DFT results

We ran PET-OMAD-S (machine-learned potential) on HfAu2 (I4/mmm) (remark: without LO-TO splitting) and found that its highest optical phonon frequency at Γ is 137 cm-1.
When Sr2SiAl7 (P-4m2) is calculated with GGA-PBEsol (remark: without LO-TO splitting), the highest optical phonon frequency at Γ is 376 cm-1.
When TiSiO4 (Cmmm) is calculated with PET-OMAD-S (machine-learned potential) (remark: without LO-TO splitting), the highest optical phonon frequency at Γ is 840 cm-1.
When beta-Sn (I4_1/amd) (uniaxial strain ∥ [001]: -0.5%) is calculated with GGA-PBEsol (remark: without LO-TO splitting), the highest optical phonon frequency at Γ is 131 cm-1. In experiments on Sn (β-Sn, I41/amd), the highest zone-centre phonon is 126.6 cm⁻¹ (Γ5 mode, zero-pressure value of fit to pressure data, Raman spectroscopy).
When Ba2CdIn (Fm-3m) is calculated with r²SCAN (remark: without LO-TO splitting), the highest optical phonon frequency at Γ is 89 cm-1.
When Ge2BiInSe5 (Cm) is calculated with PET-OMat-S (machine-learned potential) (remark: without LO-TO splitting), the highest optical phonon frequency at Γ is 187 cm-1.
We ran GGA-PBEsol on ordered Ta0.5Nb0.5P (Pmm2) (under biaxial strain of +1.5% in the (010) plane, other dimensions fixed) (remark: without LO-TO splitting) and found that its highest optical phonon frequency at Γ is 388 cm-1.
We ran GGA-PBEsol on InBNP (P3m1) (at p = 10 GPa) (remark: without LO-TO splitting) and found that its highest optical phonon frequency at Γ is 982 cm-1.
When RbScIn2I6 (R3) is calculated with GGA-PBEsol (remark: without LO-TO splitting), the highest optical phonon frequency at Γ is 195 cm-1.
We ran r²SCAN on In3Al2P2Sb3 (R3m) (using the Ga3Al2P2Sb3 cell parameters) (remark: without LO-TO splitting) and found that its highest optical phonon frequency at Γ is 460 cm-1.
When MnIn (P6/mmm) (uniaxial strain ∥ [11-20]: -1%) is calculated with SevenNet-0 (machine-learned potential) (remark: without LO-TO splitting), the highest optical phonon frequency at Γ is 242 cm-1.
When In3GaSe2S2 (R3m) (-1% (0001) biaxial strain) is calculated with PET-OMat-S+D3(BJ) (machine-learned potential) (remark: without LO-TO splitting), the highest optical phonon frequency at Γ is 291 cm-1.